DFT results

When NbRu3 in P63/mmc is calculated with rMS-RPBEl, the near-Fermi-level density of states (DOS, window half-width ≈ 0.2 eV) is 1.335 states/eV per atom.